Calculated properties

| Compound | Space group | System | Functional | Remark | Result |
|---|---|---|---|---|---|
| Al2OSc6 | Fm-3m, #225 | C_O center, site fraction 1/4 | PBEsol | - | average DOS within approximately ±0.4 eV of the Fermi level 0.903 states/eV per atom |
| ordered PbS0.75Se0.25 | Pmm2, #25 | Se_S^0 center (site 1 of 2), 32-atom supercell | HISS | - | calculated max. energy gap near EF 1.026 eV; calculated energy gap between occupied and unoccupied states 1.026 eV |
| CaIn2O6Ti | R3, #146 | V_O^0 center (3-fold site), pure-element reservoirs, 40-atom supercell | r²SCAN+D3(BJ)-ATM | doubtful: it includes the strain energy of another functional's geometry | defect formation enthalpy ΔHf 4.88 eV |
| CaO8V2Zr | I-4m2, #119 | Hf_V center (site 1 of 2), site fraction 1/6 | r²SCAN+rVV10 | - | net μ_spin per cell 1 Bohr magnetons; maximum local spin moment 0.113 Bohr magnetons |
| GaIn2PSb2 | P3m1, #156 | Ga_P^0 center, 24-atom supercell | MN15 | doubtful: the moment doesn't fit the electron count, so bands are partly filled on this k-mesh | calculated energy gap between occupied and unoccupied states 0.000 eV; net μ_spin per cell 1 Bohr magnetons; maximum local spin moment 0.137 Bohr magnetons |
| In2CuAu3Sn3 | P3m1 | neutral Au-on-In antisite (4-fold site), 36-atom cell, from the pure elements | vdW-DF-cx | doubtful: it includes the strain energy of another functional's geometry | defect formation enthalpy ΔHf 0.55 eV |
| PtSrZn | P-62m, #189 | (10-10) surface plane, 6.3-Å-thick slab | TASK | - | average DOS within approximately ±0.2 eV of the Fermi level 0.282 states/eV per atom |
| MgAuP | P3m1 | - | PBEsol | - | E_f -0.37 eV per atom |
| Ba7OSb4 | C2/m, #12 | (001) surface plane, 9.7-Å-thick slab | r2SCAN | - | ionization potential 2.80 eV |
| alpha-cristobalite SiO2 | P41212 | Pt substituting for Si, 1 in 8 | MACE-MPA-0 (machine-learned potential) | - | substitution energy 9.46 eV |
| Pd13Te3 | Fd-3m, #227 | Se_Te center (site 1 of 2), site fraction 1/6 | HSE06 | doubtful: it includes the strain energy of another functional's geometry | substitution energy 0.67 eV |
| B2CaLaNi6Pt2 | P6/mmm, #191 | - | r2SCAN | - | lattice constant a 5.153 Å; unit-cell parameter c 7.026 Å |